DFT results

With GGA-PBEsol, we obtain for L12 Ti3Al a theoretical density of 4.41 g/cm^3, an energy relative to the most stable decomposition products of 15 meV/atom and a N(EF) of 0.95 per eV per atom. Experimentally, Ti3Al (α2 (DO19), P63/mmc) has a density of 4.15 g/cm³.